DFT results

- (110) TiNbSi₄ surface in F222, 8.3 Å film: DFT (PBEsol) electron work function 4.2 eV
- cubic ReO3 in Pm-3m, Ta substituting for Re, 25% Ta: DFT-LDA near-Fermi-level density of states (DOS, window half-width ≈ 0.4 eV) 0.178 states/eV per atom
- Pd12Zr2GeSi3 in P-6: DFT (PBE) (remark: doubtful: the cell and its end members may not have kept one structure) enthalpy of mixing ΔH_mix from the P6̄ end members Pd₄GeSi and Pd₄ZrSi -2.916 meV atom⁻¹
- Al₃As₂P in Cmc2₁: revPBE relative permittivity εr (electronic contribution, averaged over directions) 8.929
- Co₂PtCu₂Al₅ in P4mm, neutral point defect V_{Co} (site 2 of 2), 40-atom cell, from the pure elements: DFT (PBEsol) E_f 1.2 eV
- W₂Mo in P3̄m1, neutral point defect Mo_{W}, 27-atom cell: DFT-LDA near-Fermi-level density of states (DOS, window half-width ≈ 0.4 eV) 0.537 states/eV per atom
- Mg₃ZnO₄ in Pm3̄m, neutral point defect V_{O} (next to 4 Mg and 2 Zn), 32-atom cell, from the pure elements: DFT (PBEsol) E_f 5.7 eV
- (010) HfTiS₄ surface in Pc, 17.9 Å film: DFT (PBE) mean nearest-neighbour (NN) spacing 2.417 Å, extent of the slab's atomic coordinates along the surface normal 17.04 Å, shortest interatomic distance 2.255 Å
- InGa₄P₅ in I4̄: DFT (PBEsol) volume 21 Å3/atom
- MoB₂ in P6₃/mmc: r2SCAN+rVV10 near-Fermi-level density of states (DOS, window half-width ≈ 0.4 eV) 0.270 states/eV per atom
- Sn₂S₃Se in Pm, free-standing 2D crystal, 3 layers: hybrid DFT (HSE06) calculated band gap 1.6 eV
- Ti₂Ga, (101̄0)-oriented film, about 8 Å thick, with Tl for the outermost Ga: DFT (PBEsol) electron work function 4.1 eV
- MgZn₃O₄ in P4̄3m: DFT-LDA B0 153 GPa
- NiClI in R3m, sheet, 3 layers: LDA+U maximum local spin moment 1.476 Bohr magnetons
- (010) La₂ScInO₆ surface in P2₁/c, 11.7 Å film: DFT (PBEsol) ionisation energy 5.7 eV
- (101̄0) 2H-AlN surface, 21.4 Å film: HSE06@PBE calculated band gap 4.1 eV; vs measured: bulk AlN (P63mc): band gap = 6.1 eV (direct)